First-principles data

| formula | system | functional | remark | out-of-plane IR intensity per cell [km/mol] |
|---|---|---|---|---|
| clean Si(001)-2×1 | band of the rock of SiH3 bonded to Si (one mode per cell) at the reacting site after the step Si2H6(g) → Si2H5* + H* (at the two atoms of one dimer (bare Si and bare C)), 2.4 nm² cell | r2SCAN+rVV10 | not checked against measurements; the product may have lower forms | 7.2 |